| crystal | case | theory | remark | result |
|---|---|---|---|---|
| HfO$_{2}$ (amorphous, 6.7 surface OH per nm²) | O atom (bonded to C, and to Hf of the surface) of intact adsorbed HCOOH, coverage 0.84 per nm² | r2SCAN+rVV10 | one small patch, and a learned potential made the glass; at best metastable, as a reacted form is lower | length of the O–C bond 1.23 Å; O–Hf bond length to the surface 2.35 Å; z − z(top heavy atom of the adsorbate-free surface) -1.3 Å |
| 4H-silicon carbide | Mg-O pair ($\mathrm{Mg_{Si}}$–$\mathrm{O_{i}}$), 4H polytype, charge -2, C1 symmetry | r2SCAN meta-GGA | - | O–C bond length at the defect 1.414 Å; total spin magnetic moment 0 μ_B |
| α-cristobalite SiO$_{2}$(101) surface with 4.9 single silanol groups per nm² | O atom (in C3H7O2Si; bonded to C and Si) of the adsorbed product of the step O-SiMe2(NMe2)* + HCOOH → O-SiMe2(O2CH)* + HNMe2 (earlier: SiMe2(NMe2)2 binds at O-H and loses NMe2 as HNMe2), coverage 0.61 per nm² | r2SCAN+rVV10 | the product may have lower forms | length of the O–C bond 1.31 Å; length of the O–Si bond 1.73 Å; z − z(top heavy atom of the adsorbate-free surface) 2.3 Å |
| Mo(110) surface with a 1/2 ML (2×1) oxygen overlayer in threefold sites | O atom (bonded to C and Si, and to Mo of the surface) of intact adsorbed SiMe3(OMe), coverage 0.89 per nm² | r2SCAN+rVV10 | at best metastable, as a reacted form is lower | length of the O–C bond 1.44 Å; length of the O–Si bond 1.73 Å; O–Mo bond length to the surface 2.47 Å; z − z(top heavy atom of the adsorbate-free surface) 1.2 Å |
| (2×2)-O/Ru(0001) (0.25 ML, hcp hollow) | O atom (bonded to C and Si; one of 2 alike) of intact adsorbed Si(OEt)4, coverage 0.99 per nm² | r2SCAN+rVV10 | - | length of the O–C bond 1.43 Å; length of the O–Si bond 1.61 Å; z − z(top heavy atom of the adsorbate-free surface) 2.8 Å |
| InGaZnO$_{4}$ (amorphous, 6.9 surface OH per nm²) | O atom (in C10H14InO4; bonded to C and In; accepting an H bond from O; one of 4 alike) of the adsorbed product of the step O-H* + In(acac)3 → O-In(acac)2* + Hacac, coverage 0.86 per nm² | r2SCAN+rVV10 | one small patch, and a learned potential made the glass; the surface is metastable, as it has a lower form; the product may have lower forms | length of the O–C bond 1.28 Å; length of the O–In bond 2.19 Å; hydrogen-bond distance to the H of the donor O–H group 1.85 Å; z − z(top heavy atom of the adsorbate-free surface) -0.1 Å |
| F-covered Si(100)-p(2×1) with all dimers doubly occupied (one F per dimer Si) | O atom (in C5H13AlO; bonded to C and Al, and to Si of the surface) of reacted AlMe2(OiPr) (turned into C5H13AlFO (with F from the slab, on Si)), coverage 0.85 per nm² | r2SCAN+rVV10 | other products may be lower | length of the O–C bond 1.49 Å; length of the O–Al bond 1.96 Å; O–Si bond length to the surface 1.70 Å; z − z(top heavy atom of the adsorbate-free surface) 0.2 Å |
| Si$_{3}$N$_{4}$ (amorphous, 4.3 NH$_{2}$ + 4.3 NH per nm²) | O atom (in C9H10O2Ru; bonded to C) of reacted RuCpEt(CO)2 (inserted into a surface Si-N bond), coverage 0.86 per nm² | r2SCAN+rVV10 | one small patch, and a learned potential made the glass; the surface is metastable, as it has a lower form; other products may be lower | length of the O–C bond 1.17 Å; z − z(top heavy atom of the adsorbate-free surface) 1.0 Å |
| Al$_{2}$O$_{3}$ (amorphous, 7.2 surface OH per nm²) | O atom (in CHO2; bonded to C, and to Al of the surface) of reacted HCOOH (split into CHO2 (on Al) and H (on O)), coverage 0.90 per nm² | r2SCAN+rVV10 | one small patch, and a learned potential made the glass; the surface is metastable, as it has a lower form; other products may be lower | length of the O–C bond 1.27 Å; O–Al bond length to the surface 1.84 Å; z − z(top heavy atom of the adsorbate-free surface) 0.0 Å |
| bare, unpassivated (-111) surface of the monoclinic polymorph of ZrO$_{2}$ | O atom (in C2H3O2; bonded to C, and to Zr of the surface; one of 2 alike) of reacted acetic acid (split into C2H3O2 (on Zr) and H (on O)), coverage 0.75 per nm² | r2SCAN+rVV10 | other products may be lower | length of the O–C bond 1.27 Å; O–Zr bond length to the surface 2.19 Å; z − z(top heavy atom of the adsorbate-free surface) 0.7 Å |
| clean NiSi(010) (Pnma setting, b the shortest axis) | O atom (bonded to C; one of 2 alike) of intact adsorbed CoCp(CO)2, coverage 0.89 per nm² | r2SCAN+rVV10 | the thin slab distorts; the surface is metastable, as it has a lower form; partly dissociated, with a bond stretched by over 18%; a bond of the surface opens | length of the O–C bond 1.18 Å; z − z(top heavy atom of the adsorbate-free surface) 2.6 Å |
| bare Cu(111) slab | O atom (in CO; bonded to C) of reacted Fe(CO)5 (split into C4FeO4 (on Cu) and CO (on Cu)), coverage 1.14 per nm² | r2SCAN+rVV10 | other products may be lower | length of the O–C bond 1.16 Å; z − z(top heavy atom of the adsorbate-free surface) 2.6 Å |